r²SCAN+rVV10 gives the SrPd5 (0001)/aluminum phosphide (110) interface (remark: this method failed a lab check: work of separation) an ideal work of separation of 2.51 J m-2. r²SCAN+rVV10 gives the CuAl (10-1)/RbLuS2 (0001) interface, lattice match 2 (remark: this method failed a lab check: work of separation) an ideal work of separation of 0.362 J m-2. r²SCAN+rVV10 predicts that MnAs2Te4 in bilayer form (remark: this method failed a lab check: work of separation) has a W_sep of 0.334 J m-2. r²SCAN+rVV10 gives P63/mmc Cr2AlC(10-10) on Im-3m Ta(110) an ideal work of separation of 3.48 J m-2, a smallest cross-interface atomic separation of 2.20 Å and a work function of Cr2AlC minus that of Ta of -0.502 eV. r²SCAN+rVV10 gives the platinum diselenide (0001)/Pt3Si (11-1) interface an ideal work of separation of 1.21 J m-2, a smallest cross-interface atomic separation of 2.41 Å and a work function of PtSe2 minus that of Pt3Si of -0.440 eV. r²SCAN+rVV10 gives the barium bismuthate (111)/silver aluminum telluride (110) interface an ideal work of separation of 1.35 J m-2, a smallest cross-interface atomic separation of 1.69 Å and a potential step due to the interface dipole of -0.603 eV. r²SCAN+rVV10 gives P-6m2 TaN(11-20) on Pnma TiSi(110), fit 2 an ideal work of separation of 3.30 J m-2, a smallest cross-interface atomic separation of 1.82 Å and a work function of TaN minus that of TiSi of 0.290 eV. r²SCAN+rVV10 gives the lanthanum monoselenide (100)/silver (100) interface an ideal work of separation of 1.28 J m-2, a smallest cross-interface atomic separation of 2.76 Å and a work function of LaSe minus that of Ag of -1.98 eV.